Calculations on an inhibitor layer of aniline (bound by aniline → C6H6N* + ½ H2) on (2×2)-O/Ru(0001) with 1/4 ML of O at hcp sites (1.76 nm² cell, 0.6 molecules per nm²) with r2SCAN+rVV10 yield a mean length of the N-Ru bonds to the surface of 2.13 Å, a mean length of the C-Ru bonds to the surface of 2.48 Å, a mean Bader charge of a molecule's largest adsorbed fragment of -0.23 e and a change in the cell's dipole moment from the uninhibited surface (positive if its positive end points outward) of 0.61 e Å.